Calculated properties

crystal, symmetry, system, functional, remark, result
Au₂PdIn, "P3m1, No. 156", -, WC, doubtful, average band velocity magnitude at EF 7.764 10⁵ m/s
TiAg, "P4/nmm, No. 129", at the lattice parameters of TiCd, vdW-DF-C09, doubtful, average band velocity magnitude at EF 2.422 10⁵ m/s
B2 cobalt aluminide, "Pm3̄m, No. 221", -, r2SCAN meta-GGA, doubtful, average band velocity magnitude at EF 3.261 10⁵ m/s
L10 PdAu, -, -, DFT (PBE), -, average band velocity magnitude at EF 5.185 10⁵ m/s
omega-phase titanium, -, under 3 GPa, DFT-LDA, -, average band velocity magnitude at EF 2.531 10⁵ m/s
alpha-nickel monosulfide, -, -0.8% strain applied along the [11̄00] axis, DFT (PBEsol), doubtful, average band velocity magnitude at EF 3.392 10⁵ m/s
AuCu3-type YIn₃, "Pm3̄m, No. 221", "(001) plane strained biaxially by -4.5%, remaining dimensions unchanged", DFT (PBE), doubtful, average band velocity magnitude at EF 6.743 10⁵ m/s
rock-salt lanthanum antimonide, -, -, DFT (PBEsol), -, average band velocity magnitude at EF 5.032 10⁵ m/s; direction-averaged ρλ 96.33 10⁻¹⁶ Ω m²